First-principles data

1. K2Cd3F8 [R-3m]: r2SCAN strain at the best match to 4H-SiC(0001) that keeps its symmetry 10.5 %, strain at the best simple match to 4H-SiC(0001) that keeps its symmetry 10.5 %, strain at the best simple match to 4H-SiC(0001) 10.5 %
2. RbInO2 [R-3m]: r2SCAN strain at the best match to 4H-SiC(0001) that keeps its symmetry 6.2 %, smallest cell that fits 4H-SiC(0001) within 2% 107 Å², strain at the best simple match to 4H-SiC(0001) that keeps its symmetry 8.0 %, strain at the best simple match to 4H-SiC(0001) 8.0 %